Compound & System & Functional & Remark & Result \\
\hline
AlH2(N(CH3)2)(ads) → AlH2(ads) + N(CH3)2(ads) on RhAl(110) (Al/Rh-terminated) & - & harmonic transition-state theory on r2SCAN+rVV10//rev-vdW-DF2 & the same calculation in rev-vdW-DF2 missed its lab check on barriers & log₁₀ of the forward rate constant k_f (s⁻¹) at 200 °C 1.2; log₁₀ of the forward rate constant k_f (s⁻¹) at 300 °C 2.9; log₁₀ of the forward rate constant k_f (s⁻¹) at 400 °C 4.1; log10 of the reverse rate constant in s⁻¹ at 300 °C, per site at unit coverages 10.7; log10 of the reactive sticking coefficient at 300 °C 0.0 \\
reaction Ru(cyclo[CH2CHCHCHCHCH])* → Ru* + cyclo[CH2CHCHCHCHCH]* on Ru(0001) precovered with 9.8 O per nm² & cell cross-section 1.02 nm^2 & harmonic transition-state theory on r2SCAN+rVV10//rev-vdW-DF2 & the same calculation in rev-vdW-DF2 missed its lab check on clean surfaces' barriers; the barrier may be too high, as the path starts above the reactants' lowest state; the layer rearranges into a higher form than its reference, and a lower one may exist; DFT didn't follow the whole path & log₁₀ of the forward rate constant k_f (s⁻¹) at 200 °C -17.5; log₁₀ of the forward rate constant k_f (s⁻¹) at 300 °C -12.4; log₁₀ of the forward rate constant k_f (s⁻¹) at 400 °C -8.9 \\
Ir(cyclo[C(CHCH3)CHCHCHCH])(cod)* dissociation on Ir(211) (yielding Ir(cod)* + cyclo[C(CHCH3)CHCHCHCH]*) & cod: 1,5-cyclooctadiene & harmonic transition-state theory on rev-vdW-DF2 & this method missed its lab check on barriers; the barrier may be far too high, as the path may not begin at the reactant's lowest pose & log₁₀ of the forward rate constant k_f (s⁻¹) at 200 °C 6.0; log₁₀ of the forward rate constant k_f (s⁻¹) at 300 °C 7.1; log₁₀ of the forward rate constant k_f (s⁻¹) at 400 °C 7.9; log10 of the reverse rate constant in s⁻¹ at 300 °C, per site at unit coverages -4.5 \\
the reaction CH3C(C)CH2* → CH3C(C)CH* + H* on Al-terminated RuAl(100) & - & harmonic transition-state theory on r2SCAN+rVV10//rev-vdW-DF2 & the same calculation in rev-vdW-DF2 missed its lab check on barriers & log₁₀ of the forward rate constant k_f (s⁻¹) at 200 °C 0.8; log₁₀ of the forward rate constant k_f (s⁻¹) at 300 °C 3.0; log₁₀ of the forward rate constant k_f (s⁻¹) at 400 °C 4.5; log10 of the reverse rate constant in s⁻¹ at 300 °C, per site at unit coverages 7.6 \\
reaction Rh(acac)3* + O* → Rh(acac)2* + CH3C(O)2CHC(CH3)O* on Rh(111) precovered with 5.1 O per nm² & 1.57 nm² cell, acac: acetylacetonate & harmonic transition-state theory on RPBE//rev-vdW-DF2 & the barrier may be too low, as DFT didn't follow the whole path; DFT didn't follow the whole path; may be too fast, as any rise to the separated fragments isn't counted & log10 k_fwd (s⁻¹ per site, unit coverages) at 200 °C -2.9; log10 k_fwd (s⁻¹ per site, unit coverages) at 300 °C 0.1; log10 k_fwd (s⁻¹ per site, unit coverages) at 400 °C 2.1 \\
reaction dmap* → CH3N(CH3)CH2C(CH3)O* + H* on Ni(111) & dmap: 1-dimethylamino-2-propoxide & harmonic transition-state theory on RPBE//rev-vdW-DF2 & - & log₁₀ of the forward rate constant k_f (s⁻¹) at 200 °C 4.1; log₁₀ of the forward rate constant k_f (s⁻¹) at 300 °C 5.7; log₁₀ of the forward rate constant k_f (s⁻¹) at 400 °C 6.8; log10 of the reverse rate constant in s⁻¹ at 300 °C, per site at unit coverages 7.8 \\
elementary step Mo(NH3)Cl2* → Mo(NH2)Cl2* + H* on β-Mo2N(001) (Mo/N termination) & - & harmonic transition-state theory on rev-vdW-DF2 & this method missed its lab check on barriers; a much lower path may exist & log₁₀ of the forward rate constant k_f (s⁻¹) at 200 °C 0.7; log₁₀ of the forward rate constant k_f (s⁻¹) at 300 °C 2.7; log₁₀ of the forward rate constant k_f (s⁻¹) at 400 °C 4.2; log10 of the reverse rate constant in s⁻¹ at 300 °C, per site at unit coverages -1.8 \\
the reaction SiH2Cl* → SiH2* + Cl* on Si-terminated C54-TiSi2(111) & - & harmonic transition-state theory on r2SCAN+rVV10//rev-vdW-DF2 & the same calculation in rev-vdW-DF2 missed its lab check on barriers & log₁₀ of the forward rate constant k_f (s⁻¹) at 200 °C 10.7; log₁₀ of the forward rate constant k_f (s⁻¹) at 300 °C 11.0; log₁₀ of the forward rate constant k_f (s⁻¹) at 400 °C 11.2; log10 of the reverse rate constant in s⁻¹ at 300 °C, per site at unit coverages 10.6 \\
the reaction CH2C(CH2)NH* → CH2C(CH2)N* + H* on Si-terminated CoSi2(111) & - & harmonic transition-state theory on RPBE//rev-vdW-DF2 & - & log₁₀ of the forward rate constant k_f (s⁻¹) at 200 °C 3.4; log₁₀ of the forward rate constant k_f (s⁻¹) at 300 °C 5.1; log₁₀ of the forward rate constant k_f (s⁻¹) at 400 °C 6.2; log10 of the reverse rate constant in s⁻¹ at 300 °C, per site at unit coverages 5.6 \\
the reaction Ti(NH2)CpCl3* → TiCpCl3* + NH2* on N/Ti-terminated TiN(100) & - & harmonic transition-state theory on r2SCAN+rVV10//rev-vdW-DF2 & the same calculation in rev-vdW-DF2 missed its lab check on barriers & log₁₀ of the forward rate constant k_f (s⁻¹) at 200 °C -1.3; log₁₀ of the forward rate constant k_f (s⁻¹) at 300 °C 1.3; log₁₀ of the forward rate constant k_f (s⁻¹) at 400 °C 3.1; log10 of the reverse rate constant in s⁻¹ at 300 °C, per site at unit coverages 9.6 \\
reaction Al(C2H5)3* + TiCpCl3* → Al(C2H5)3Cl* + TiCpCl2* on Al-terminated γ-TiAl(110) & - & harmonic transition-state theory on rev-vdW-DF2 & this method missed its lab check on barriers; only an estimate, as no saddle converged & log10 k_fwd (s⁻¹ per site, unit coverages) at 200 °C 7.4; log10 k_fwd (s⁻¹ per site, unit coverages) at 300 °C 8.0; log10 k_fwd (s⁻¹ per site, unit coverages) at 400 °C 8.4; log10 of the reverse rate constant in s⁻¹ at 300 °C, per site at unit coverages 0.8 \\
acac* + N2H4* → Hacac* + NH2NH* on Cu(111) & Hacac: acetylacetone (enol), acac: acetylacetonate & harmonic transition-state theory on optB88-vdW//rev-vdW-DF2 & the same calculation in rev-vdW-DF2 missed its lab check on barriers; a lower minimum lies just before the saddle & log10 k_fwd (s⁻¹ per site, unit coverages) at 200 °C 8.6; log10 k_fwd (s⁻¹ per site, unit coverages) at 300 °C 9.1; log10 k_fwd (s⁻¹ per site, unit coverages) at 400 °C 9.5 \\
reaction Pt(CH3)(Cp)* → Pt(Cp)* + CH3* on Si-terminated PtSi(011) (axes b < a < c) & - & harmonic transition-state theory on optB88-vdW//rev-vdW-DF2 & the same calculation in rev-vdW-DF2 missed its lab check on barriers; the surface itself rearranges; the saddle is mainly another motion than the bond's breaking & log₁₀ of the forward rate constant k_f (s⁻¹) at 200 °C 9.0; log₁₀ of the forward rate constant k_f (s⁻¹) at 300 °C 9.7; log₁₀ of the forward rate constant k_f (s⁻¹) at 400 °C 10.2 \\
dissociation of adsorbed SiHI into adsorbed SiI and adsorbed H on the Ru/Si-terminated (110) surface of CsCl-type RuSi & - & harmonic transition-state theory on optB88-vdW//rev-vdW-DF2 & the same calculation in rev-vdW-DF2 missed its lab check on barriers & log₁₀ of the forward rate constant k_f (s⁻¹) at 200 °C 9.4; log₁₀ of the forward rate constant k_f (s⁻¹) at 300 °C 10.1; log₁₀ of the forward rate constant k_f (s⁻¹) at 400 °C 10.6; log10 of the reverse rate constant in s⁻¹ at 300 °C, per site at unit coverages 10.3 \\
H2(ads) + O(ads) → OH(ads) + H(ads) on Si-terminated tetragonal WSi2(112) & - & harmonic transition-state theory on rev-vdW-DF2 & this method missed its lab check on barriers; the surface itself rearranges & log10 k_fwd (s⁻¹ per site, unit coverages) at 200 °C 2.0; log10 k_fwd (s⁻¹ per site, unit coverages) at 300 °C 3.2; log10 k_fwd (s⁻¹ per site, unit coverages) at 400 °C 4.1; log10 of the reverse rate constant in s⁻¹ at 300 °C, per site at unit coverages -1.3 \\
the reaction Al(acac)Cl* → AlCl* + acac* on Al-terminated θ-CuAl2(001) & acac: acetylacetonate & harmonic transition-state theory on RPBE//rev-vdW-DF2 & the surface itself rearranges; DFT didn't follow the whole path & log₁₀ of the forward rate constant k_f (s⁻¹) at 200 °C 4.6; log₁₀ of the forward rate constant k_f (s⁻¹) at 300 °C 6.0; log₁₀ of the forward rate constant k_f (s⁻¹) at 400 °C 7.0; log10 of the reverse rate constant in s⁻¹ at 300 °C, per site at unit coverages 10.7 \\
surface reaction Co(TMEDA)Cl2(ads) + AlCl2(ads) → Co(TMEDA)Cl(ads) + AlCl3(ads) on CoAl(110) with Al/Co termination & tmeda: tetramethylethylenediamine & harmonic transition-state theory on rev-vdW-DF2 & this method missed its lab check on barriers; a lower minimum lies just before the saddle; only an estimate, as no saddle converged & log10 k_fwd (s⁻¹ per site, unit coverages) at 200 °C 13.0; log10 k_fwd (s⁻¹ per site, unit coverages) at 300 °C 13.1; log10 k_fwd (s⁻¹ per site, unit coverages) at 400 °C 13.0 \\
reaction Co(Me-amd)* → Co(CH3NC(CH3)NCH2)* + H* on Co(0001) & Me-amd: N,N'-dimethylacetamidinate & harmonic transition-state theory on RPBE//rev-vdW-DF2 & - & log₁₀ of the forward rate constant k_f (s⁻¹) at 200 °C 7.4; log₁₀ of the forward rate constant k_f (s⁻¹) at 300 °C 8.5; log₁₀ of the forward rate constant k_f (s⁻¹) at 400 °C 9.2; log10 of the reverse rate constant in s⁻¹ at 300 °C, per site at unit coverages 2.7 \\
the reaction Al(CH3CH(CH2)CH3)I* → Al(CH3CH(CH2)CH3)* + I* on Al-terminated Al3Ti(110) & - & harmonic transition-state theory on r2SCAN+rVV10//rev-vdW-DF2 & the same calculation in rev-vdW-DF2 missed its lab check on barriers & log₁₀ of the forward rate constant k_f (s⁻¹) at 200 °C 11.1; log₁₀ of the forward rate constant k_f (s⁻¹) at 300 °C 11.3; log₁₀ of the forward rate constant k_f (s⁻¹) at 400 °C 11.4; log10 of the reverse rate constant in s⁻¹ at 300 °C, per site at unit coverages 12.1 \\
the reaction CH3C(CH3)OH* → CH3C(CH2)OH* + H* on Mo(110) & - & harmonic transition-state theory on RPBE//rev-vdW-DF2 & - & log₁₀ of the forward rate constant k_f (s⁻¹) at 200 °C 10.2; log₁₀ of the forward rate constant k_f (s⁻¹) at 300 °C 10.7; log₁₀ of the forward rate constant k_f (s⁻¹) at 400 °C 11.1; log10 of the reverse rate constant in s⁻¹ at 300 °C, per site at unit coverages 3.2 \\
decomposition of surface-bound CH3CHCH2 to surface-bound CH3CHCH and hydrogen adatom on W(110) & - & harmonic transition-state theory on rev-vdW-DF2 & this method missed its lab check on barriers & log₁₀ of the forward rate constant k_f (s⁻¹) at 200 °C 11.3; log₁₀ of the forward rate constant k_f (s⁻¹) at 300 °C 11.7; log₁₀ of the forward rate constant k_f (s⁻¹) at 400 °C 12.0; log10 of the reverse rate constant in s⁻¹ at 300 °C, per site at unit coverages 4.8; log10 of the reactive sticking coefficient at 300 °C 0.0 \\
reaction TiI4* + SiI3* → TiI3* + SiI4* on Si-terminated TiSi(210) (axes b < c < a) & - & harmonic transition-state theory on rev-vdW-DF2 & this method missed its lab check on barriers; an adsorbate has partly split; close to its periodic image, so may depend on the cell's size; a lower path, on which other bonds change too, may exist; a much lower path may exist & log10 k_fwd (s⁻¹ per site, unit coverages) at 200 °C -14.5; log10 k_fwd (s⁻¹ per site, unit coverages) at 300 °C -9.9; log10 k_fwd (s⁻¹ per site, unit coverages) at 400 °C -6.6; log10 of the reverse rate constant in s⁻¹ at 300 °C, per site at unit coverages -9.4 \\
MoOBr_ads → MoBr_ads + O_ads on silicon-terminated Mo3Si(110) & - & harmonic transition-state theory on r2SCAN+rVV10//rev-vdW-DF2 & the same calculation in rev-vdW-DF2 missed its lab check on barriers & log₁₀ of the forward rate constant k_f (s⁻¹) at 200 °C 2.6; log₁₀ of the forward rate constant k_f (s⁻¹) at 300 °C 4.5; log₁₀ of the forward rate constant k_f (s⁻¹) at 400 °C 5.8; log10 of the reverse rate constant in s⁻¹ at 300 °C, per site at unit coverages 8.0 \\
step in which adsorbed NH3 and adsorbed I react to give adsorbed NH2 and adsorbed HI on Al/Sc-terminated Al3Sc(111) & - & harmonic transition-state theory on optB88-vdW//rev-vdW-DF2 & the same calculation in rev-vdW-DF2 missed its lab check on barriers & log10 k_fwd (s⁻¹ per site, unit coverages) at 200 °C -3.6; log10 k_fwd (s⁻¹ per site, unit coverages) at 300 °C -0.9; log10 k_fwd (s⁻¹ per site, unit coverages) at 400 °C 0.9; log10 of the reverse rate constant in s⁻¹ at 300 °C, per site at unit coverages 10.2 \\